Simulation summary

interstitial O near the interface of Al2O3 on cation-terminated In0.5Ga0.5As(001), 0.8 Å into the In0.5Ga0.5As from interface 2, the lower cation-terminated (001) face of In0.5Ga0.5As against Al2O3, bonded to 1 As + 1 In at charge 0, bonded to 1 Ga + 2 In at charge -2 by HISS (remark: one site in one model; one charge is only metastable; the same calculation in HSE06 missed its lab check) => (0/-1) charge transition level above the VBM of In0.5Ga0.5As 2.14 eV, (0/-2) charge transition level above the VBM of In0.5Ga0.5As 1.03 eV, (-1/-2) charge transition level above the VBM of In0.5Ga0.5As -0.08 eV